When Zr5Te4 (space group I4/m) is calculated with r2SCAN meta-GGA, the density of states within about 0.2 eV of the Fermi level is 0.584 states/eV per atom.
We ran HISS on YPd₅Al₄ (space group P4/mmm) (+0.75% uniaxial strain parallel to [100]) (remark: doubtful) and found that its density of states within about 0.2 eV of the Fermi level is 0.296 states/eV per atom.